Computed values

| formula | space group | system | theory | remark | result | measured |
|---|---|---|---|---|---|---|
| corundum-type indium oxide | - | +3.6% biaxial strain in the (0001) plane | DFT (PBEsol) | doubtful | hole effective mass (harmonic mean over directions) 2.414 m_0 | - |
| hexagonal BiLiO2 | P6_3/mmc | - | DFT (PBE) | - | hole effective mass (harmonic mean over directions) 1.637 m_0 | - |
| monoclinic Cd2MgO4Zn | Pm | - | DFT (PBEsol) | - | hole effective mass (harmonic mean over directions) 0.365 m_0 | - |
| rhombohedral ScAlO3 (scandium aluminate) | R3c | - | DFT (PBEsol) | - | hole effective mass (harmonic mean over directions) 1.058 m_0; polycrystalline shear modulus in the Voigt-Reuss-Hill approximation 103.3 GPa; E_VRH 262.2 GPa; single-crystal elastic constant C11 383.2 GPa; single-crystal elastic constant C12 177.9 GPa | ScAlO3 (perovskite, Pnma): shear modulus 140 GPa (isotropic aggregate) |
| orthorhombic BaO6SrTiZr | Pmm2 | -0.75% uniaxial strain along [001] | vdW-DF-C09 | doubtful | hole effective mass (harmonic mean over directions) 1.197 m_0 | - |
| monoclinic Cu2InO4Sc | C2/m | -1% biaxial strain in the (001) plane | DFT (PBE) | doubtful | hole effective mass (harmonic mean over directions) 3.590 m_0 | - |
| trigonal BaCd2P2 | P-3m1 | +1% biaxial strain in the (11-20) plane, other dimensions held | DFT (PBE) | - | hole effective mass (harmonic mean over directions) 0.162 m_0; ΔE vs. the undeformed cell 1.860 meV per atom; mean in-plane stress σ∥ (positive = tensile) 1.176 GPa | - |
| ZrO2 | I41/amd | on the lattice of TiO2 | DFT (PBE) | - | hole effective mass (harmonic mean over directions) 0.965 m_0 | - |
| cubic Li2NbO6V | Fm-3m | - | WC | doubtful | hole effective mass (harmonic mean over directions) 1.572 m_0 | - |
| GeSi3O8 | C2/m | -1% uniaxial strain along [001] | DFT (LDA) | - | hole effective mass (harmonic mean over directions) 1.220 m_0; ΔE vs. the undeformed cell 0.806 meV per atom; uniaxial stress (tension positive) -2.890 GPa | - |
| cubic H6MgTl2Zn | Fm-3m | +2.4% biaxial strain in the (110) plane | DFT (LDA) | doubtful | hole effective mass (harmonic mean over directions) 0.666 m_0 | - |
| tetragonal AlTaO4 (aluminum tantalate) | P-4m2 | - | DFT (PBEsol) | doubtful | hole effective mass (harmonic mean over directions) 0.987 m_0 | - |